[r2SCAN+SOC] Ni₂Ga₂Sn (No. 164), -1.5% biaxial strain parallel to (0001) (remark: doubtful): elastic strain energy = 4.825 meV per atom
[GGA-PBEsol] cadmium cyanamide (No. 166), +3.6% [112̄0]/[11̄00] shear strain: elastic strain energy = 1.544 meV per atom, shear component of the stress tensor = 1.047 GPa
[optPBE-vdW] Sc₃In₂GaN₆ (No. 156), +2.25% [11̄00]/[0001] shear strain: elastic strain energy = 1.099 meV per atom, shear component of the stress tensor = 1.054 GPa
[Tersoff (force field)] ordered Ge₀.₂₅Si₀.₇₅ (No. 9), [100] axis strained uniaxially by -3%: elastic strain energy = 5.662 meV per atom, uniaxial stress (+ tensile, − compressive) = -3.143 GPa